compound & space group & system & method & result \\
\hline
Zn5SSe2Te2 & R3m & +2.4% uniaxial strain along [11-20], other dimensions held & PBE & mean nearest-neighbour distance 2.492 Å; shortest Te nearest-neighbour distance 2.616 Å; distance from Te to its farthest first-shell neighbor 2.678 Å \\
AgSO3 (silver dithionate) & P21/m & - & MACE-MPA-0+D3(BJ) (machine-learned potential) & formation energy per atom -0.73 eV/atom \\